Computed values

r2SCANh gives tetragonal Cu2InGaS4 [I-4] a ΔEf of -0.7 eV/atom.
DFT-r2SCAN predicts that monoclinic Rb2PaF7 [C2/c] has a ΔEf of -3.8 eV/atom.
DFT-r2SCAN predicts that triclinic Ba2Zn7F18 [P-1] has a ΔEf of -3.0 eV/atom.
r2SCAN+rVV10 predicts that orthorhombic Er2GaS [Cmcm] has a ΔEf of -1.6 eV/atom.
DFT-r2SCAN gives orthorhombic TiTa3 [Immm] a ΔEf of 0.1 eV/atom.
r2SCAN+U gives Na17Fe5O16 [Cm] a ΔEf of -1.7 eV/atom.
r2SCAN+rVV10 predicts that Pb7SeCl12 [R-3] has a ΔEf of -1.3 eV/atom.
r2SCAN+U gives alpha-FeF3 a ΔEf of -2.6 eV/atom. In the lab, FeF3 (R-3c) shows a formation enthalpy of -1042 kJ/mol (trigonal).
DFT-r2SCAN predicts that rhombohedral V5Ga2C3 [R-3m] has a ΔEf of -0.6 eV/atom.
HSE06+D3 gives Ge2Te3 [P-31m] a ΔEf of 0.0 eV/atom.
DFT-r2SCAN predicts that monoclinic K3MnO3 [P21/c] has a ΔEf of -1.7 eV/atom.
r2SCAN+rVV10 gives tetragonal AgZn2GaS4 [I-42m] a ΔEf of -0.8 eV/atom.
DFT-r2SCAN predicts that Si-III has a ΔEf of 0.2 eV/atom.
DFT-r2SCAN predicts that K2Mg3S4 [P2/c] has a ΔEf of -1.6 eV/atom.
r2SCAN+rVV10 predicts that PuBr3-type DyCl3 has a ΔEf of -2.7 eV/atom. Experiment gives DyCl3 (Cmcm) a formation enthalpy of -977 kJ/mol (γ, PuBr3 type, 298 K).
DFT-r2SCAN predicts that TbHI2 [R3m] has a ΔEf of -1.4 eV/atom.
DFT-HSE06 predicts that tetragonal CaGeN2 [I-42d] has a ΔEf of -0.7 eV/atom.
DFT-r2SCAN predicts that spinel Mg2GeO4 (non-spin-polarized) has a ΔEf of -2.6 eV/atom.
r2SCAN+rVV10 gives hexagonal Li3Nb7O19 [P63/m] a ΔEf of -2.8 eV/atom.
DFT-r2SCAN predicts that tetragonal RuPt3 [P4/nmm] has a ΔEf of 0.0 eV/atom.
r2SCAN+rVV10 predicts that orthorhombic ZrAsTe [Immm] has a ΔEf of -1.0 eV/atom.
DFT-r2SCAN gives tetragonal ThPd5Ag2 [I4/mmm] a ΔEf of -0.6 eV/atom.
HSE06+D3 predicts that orthorhombic CdGaAsS [Pca21] has a ΔEf of -0.6 eV/atom.
DFT-r2SCAN gives A15 V3As a ΔEf of -0.5 eV/atom.
DFT-r2SCAN predicts that cubic NiRhBe2 [Fm-3m] has a ΔEf of -0.6 eV/atom.
r2SCAN+D3 predicts that SbSiTe3 [R-3] has a ΔEf of -0.1 eV/atom.
DFT-r2SCAN predicts that Zr4Ga2S [C2/m] has a ΔEf of -1.0 eV/atom.
DFT-r2SCAN predicts that cubic Bi12TiO20 [I23] has a ΔEf of -1.5 eV/atom.
DFT-r2SCAN predicts that monoclinic LaGaSe2 [Pm] has a ΔEf of -1.6 eV/atom.
DFT-HSE06 gives hexagonal W5N6 [P63/mcm] a ΔEf of -0.2 eV/atom.
DFT-r2SCAN predicts that Mg2Si2As3P [C2] has a ΔEf of -0.4 eV/atom.
DFT-r2SCAN predicts that HfFe6Ga6 [Immm] has a ΔEf of -0.2 eV/atom.